DFT (r2SCAN) run on zinc blende InP, Caᵢ migration, charge state +2 finished: ΔEm for 3D migration = 1.35 eV
DFT (r2SCAN) run on fluorite-type CaF₂, diffusion of the Sc_Ca-V_Ca complex, charge state -1 finished: ΔEm for 3D migration = 2.22 eV, maximum E_saddle among steps that move the dopant = 2.22 eV
DFT (r2SCAN) run on zinc blende GaSb, Caᵢ migration, charge state +2 finished: ΔEm for 3D migration = 1.49 eV
CCSD(T) embedded in RPA+ run on zinc blende BN, Clᵢ migration, charge state -1 (remark: The final single points moved r2SCAN's barrier by +0.13 eV, so it depends on the k-points, or on which electronic state a run finds; At the highest saddle the closed shell isn't the lowest electronic state; If the spin changes on the way, to 2 unpaired electrons, the barrier in r2SCAN in the smaller cell could be as low as 2.69 eV; this method missed its lab check) finished: ΔEm for three-dimensional migration = 2.92 eV
DFT (r2SCAN) run on garnet Y₃Al₅O₁₂, Cᵢ migration, charge state -2 (remark: this method missed its lab check) finished: ΔEm for three-dimensional migration = 1.34 eV
DFT (r2SCAN) run on Ni [Fm-3m], Nb migration by the vacancy mechanism, fcc, on Ni's site, paired with a vacancy of Ni finished: ΔEm for 3D migration = 1.20 eV, maximum E_saddle among steps that move the dopant = 0.65 eV, diffusion activation energy = 2.53 eV, vacancy formation energy (VFE) = 1.52 eV, E_bind of the vacancy-impurity complex (attractive if > 0) = 0.19 eV
RPA+ on HSE06's orbitals run on HfO2, F migration by the vacancy mechanism, monoclinic, on O's site, paired with a vacancy of O, charge +3 (remark: The guest and the vacancy have formal charges of one sign, so they may repel, and be kept together only by the definition; this method missed its lab check) finished: ΔEm for migration in the (1 0 0) plane = 1.45 eV
DFT (r2SCAN) run on rutile GeO₂, Laᵢ migration, charge state +3 (remark: r2SCAN's barrier changed by -0.31 eV from the smaller supercell to the larger, so it may not be converged in the cell's size; In r2SCAN a form with the displaced host atom further from the guest, or the host further rearranged, lies up to 0.1 eV below the lowest compact form) finished: ΔEm for 3D migration = 2.29 eV
RPA+ on HSE06's orbitals run on monoclinic ZrO₂, diffusion of the N_O-V_O complex, charge state +1 (remark: this method missed its lab check) finished: ΔEm for migration in the (1 0 0) plane = 2.20 eV
hybrid DFT (HSE06) run on β-Si₃N₄, Gaᵢ migration, charge state +1 (remark: this method missed its lab check) finished: migration energy barrier in the [0 0 1] direction = 0.04 eV
RPA+ on r2SCAN's orbitals run on β-Ga₂O₃, Mnᵢ migration, charge state +2, unpaired electrons: 5 (remark: this method missed its lab check) finished: migration energy barrier in the [0 1 0] direction = 0.63 eV
CCSD(T) embedded in RPA+ run on rutile SnO₂, diffusion of the N_O-V_O complex, charge state +1 (remark: this method missed its lab check) finished: migration energy barrier in the [0 0 1] direction = 2.03 eV
DFT (r2SCAN) run on diamond-cubic C, Mnᵢ migration, charge state 0, unpaired electrons: 1 (remark: If the spin changes on the way, to 3 unpaired electrons, the barrier in r2SCAN could be as low as 1.38 eV; If the spin changes on the way, to 3 unpaired electrons, the barrier in HSE06 could be as low as 0.82 eV) finished: ΔEm for 3D migration = 1.73 eV
hybrid DFT (HSE06) run on wurtzite GaN, Naᵢ migration, charge state +1 (remark: this method missed its lab check) finished: migration energy barrier in the [0 0 1] direction = 2.50 eV
RPA+ on r2SCAN's orbitals run on wurtzite BeO, Nᵢ migration, charge state -3 (remark: this method missed its lab check) finished: ΔEm for three-dimensional migration = 3.01 eV
DFT (r2SCAN) run on ordered zinc blende Si₀.₅Ge₀.₅, Ptᵢ migration, charge state 0 finished: ΔEm for 3D migration = 0.56 eV